## Y₂BaTe₄ (space group Pnma)
HSE06 results
calculated least direct gap: 1.42 eV

## Y6Cu3I25 (space group Cm), gap: HSE06, wavelength: 589, thickness: 500
r2SCAN+rVV10 with independent particles and HSE06's gap, where absorption reaches 1 per μm results
remark: by direct transitions alone, 0.36 eV above the indirect gap
photon energy at which absorption reaches 1 per μm: 1.82 eV

## ZrNbSi (space group Pnma)
r²SCAN results
volume: 18.1 Å³ per atom

## AgRbTe (space group Pnma)
r²SCAN results
electronic permittivity by r2SCAN: 7.00

## Sn₂Li₅Na (space group I4₁/amd)
r²SCAN results
volume: 19.1 Å³ per atom

## Zr₅Cu₃Te₁₂ (space group P3̄m1)
r²SCAN results
reflectance at 58.4 nm by TDDFT: 3.1 %
reflectance at 30.4 nm by TDDFT: 0.44 %
depth of absorption at 58.4 nm by TDDFT: 38.5 nm
depth of absorption at 30.4 nm by TDDFT: 20.2 nm

## Al₄Ra (space group I4/mmm)
r²SCAN results
density: 4.49 g/cm³
energy above competing phases: -81 meV/atom
cohesive energy: 3.35 eV/atom
states at Fermi level: 0.23 per eV per atom

## MnMgS₄ (space group P2₁/c)
r²SCAN results
largest atomic moment: 4.31 μB
magnetisation: 0.00 T
lead of parallel spins over the best other order: -61 meV per magnetic atom